{"compound": "SmTi2AlN", "space_group": "P4/mmm", "system": "at 1.5 gigapascals", "method": "DFT-PBEsol", "volume [Å³ per atom]": 16.2}